KSr2AcTe4 (P2/m, #10) was studied in r2SCAN+rVV10, where its electrons per atom (filled shells, K 3p) equals 6.0, its band centre from the valence band top (filled shells, K 3p) equals -13.08 eV, its electrons per atom (filled shells, Ac 6d) equals 1.8, its electrons per atom (filled shells, Ac 5f) equals 0.4, its band centre from the valence band top (filled shells, Ac 5f) equals -2.10 eV and its electrons per atom (filled shells, Te 5s) equals 1.8.
Within r²SCAN, Cu2Zn8Ga (C2/m, #12) is found to have an interband ε2 (0.5 eV) of 77, an interband ε2 (0.75 eV) of 51, an interband ε2 (1 eV) of 70, an interband ε2 (1.25 eV) of 63, an interband ε2 (1.5 eV) of 47 and an interband ε2 (2 eV) of 42.
Within r²SCAN, Na3Sm2BiS6 (C2/m) is found to have a mean Bader basin volume (Na) of 9.5 Å³, a mean Bader basin volume (Sm) of 17.7 Å³, a mean Bader basin volume (Bi) of 21.6 Å³ and a mean Bader basin volume (S) of 33.3 Å³.
Within r²SCAN, La2WO6 (P21/c) is found to have an energy above hull of 61 meV/atom, a cohesive energy of 6.87 eV/atom, a density of 6.74 g/cm³ and a formation energy with spin-orbit coupling of -3.207 eV/atom. Experimentally, La2WO6 (phase not stated) has a formation enthalpy of -2807 kJ/mol.
La6PdAu2N (P21/c, #14) was studied in r²SCAN, where its volume equals 28.4 Å³ per atom.
Within r2SCAN+rVV10, TlSnBrF2 (P21/m, #11) is found to have a nearest neighbours (Sn–F) of 2.03 Å, a nearest neighbours (Tl–F) of 2.70 Å and a nearest neighbours (Tl–Br) of 3.07 Å.
Within r2SCAN shifted to the HSE06 gap, NaNpO(PO4) (C2/c, #15) is found to have a refractive index at 589 nm (nearly perpendicular to the bc plane) of 1.68, a refractive index at 589 nm (along b) of 1.71 and a refractive index at 589 nm (at 3° from c) of 1.93.
Within r²SCAN, CsLaCdO3 (P21/m, #11) is found to have a volume of 22.0 Å³ per atom.
Sc6As5Te (C2/m, #12) was studied in r²SCAN, where its interband ε2 (0.5 eV) equals 0.51, its interband ε2 (0.75 eV) equals 1.5, its interband ε2 (1 eV) equals 4.1, its interband ε2 (1.25 eV) equals 8.2, its interband ε2 (1.5 eV) equals 9.7 and its interband ε2 (2 eV) equals 11.
CuWO4 (copper(II) tungstate) (P-1, #2) was studied in r2SCAN+U, where its mean Bader basin volume (Cu) equals 9.5 Å³, its mean Bader basin volume (W) equals 9.3 Å³ and its mean Bader basin volume (O) equals 13.5 Å³.
ZrTaNb2Co2 (Fmm2, #42) was studied in r²SCAN, where its mean Bader charge (Zr) equals 1.21 e, its mean Bader charge (Ta) equals 0.31 e, its mean Bader charge (Nb) equals 0.54 e and its mean Bader charge (Co) equals -1.30 e.
LaYSc2Se4 (P2/m, #10) was studied in r²SCAN, where its mean Bader charge (La) equals 1.46 e, its mean Bader charge (Y) equals 1.68 e, its mean Bader charge (Sc) equals 1.59 e and its mean Bader charge (Se) equals -1.58 e.
Within r²SCAN, TiTaCAs (P63mc, #186) (remark: metallic, and in good metals electrons carry most of the heat) is found to have a bulk over shear modulus of 1.46, a longitudinal sound speed of 6.41 km/s, a transverse sound speed of 3.83 km/s, a mean sound speed of 4.24 km/s, a Debye temperature of 528 K and a minimum lattice thermal conductivity of 1.4 W/(m K).
Sc3Zr3RuBi2 (P-62m, #189) was studied in r²SCAN, where its field gradient Vzz (Sc) equals -2.78 ×10²¹ V/m², its field gradient's asymmetry (Sc) equals 0.66, its quadrupole coupling size (Sc) equals 14.8 MHz, its highest NQR line (Sc) equals 3.03 MHz, its field gradient Vzz (Zr) equals 4.15 ×10²¹ V/m² and its field gradient's asymmetry (Zr) equals 0.93.
Within r2SCAN+U, LaMnO3 (lanthanum manganite) (P63/mmc, #194) is found to have an absorption of a small sphere in water (400 to 700 nm) of 5.4 μm²/μm³ and an absorption of a small sphere in water (700 to 1350 nm) of 3.8 μm²/μm³.
Within r²SCAN, Fe3NiAs4 (Pm, #6) is found to have a magnetisation of 0.19 T and a spin polarisation at Fermi level of 55 %.
Pd9Cu2Sb (P4/mmm, #123) was studied in r²SCAN, where its electrons per atom (filled shells, Sb 5p) equals 3.0 and its band centre from the Fermi level (filled shells, Sb 5p) equals -4.99 eV.
Cs3Ru2OCl10 (I4/mmm, #139) was studied in r2SCAN+rVV10, where its states at the Fermi level equals 0.48 per eV per atom.
Within r²SCAN, Ti2Mn2Ir2ZnAl (P-4m2, #115) is found to have a shear modulus of 59.0 GPa, a Young's modulus of 158 GPa, a Poisson ratio of 0.34, a density of 9.88 g/cm³, a hydrostatic bulk modulus of 165 GPa and a universal anisotropy index of 5.4.
Rb3Ce2AcS6 (C2/m) was studied in r2SCAN+rVV10, where its electrons per atom (filled shells, Rb 4p) equals 6.0, its band centre from the valence band top (filled shells, Rb 4p) equals -11.72 eV, its electrons per atom (filled shells, Ce 5d) equals 1.7, its electrons per atom (filled shells, Ce 4f) equals 1.2, its band centre from the valence band top (filled shells, Ce 4f) equals -0.25 eV and its electrons per atom (filled shells, Ac 6d) equals 1.7.
Within r2SCAN+rVV10, C22H40N6NiO2 (P-1) is found to have a field gradient Vzz (Ni) of 4.43 ×10²¹ V/m², a field gradient's asymmetry (Ni) of 0.23, a quadrupole coupling size (Ni) of 17.4 MHz, a highest NQR line (Ni) of 8.76 MHz, a field gradient Vzz (O) of 10.7 ×10²¹ V/m² and a field gradient's asymmetry (O) of 0.05.
YWN3 (C2/m, #12) was studied in r²SCAN, where its distance to the next valence band equals 0.15 eV.
Within r²SCAN, Sc6C2NS2 (C2/m, #12) is found to have an elastic constant (C11) of 255 GPa, an elastic constant (C12) of 65.2 GPa, an elastic constant (C13) of 62.3 GPa, an elastic constant (C22) of 251 GPa, an elastic constant (C23) of 56.9 GPa and an elastic constant (C33) of 212 GPa.
Within r²SCAN, Eu2VO4(CO3) (P-1, #2) is found to have a formation energy of -2.79 eV per atom.